Calculated properties

La2Ni2In (P4/mbm)
functional: SCAN
N(E) within ~0.2 eV of EF: 0.665 states/eV per atom

CoAu4Ni2Cu (P4mm)
functional: DFT-PBEsol
lowest zone-center optical phonon frequency (negative if imaginary): 50.99 cm-1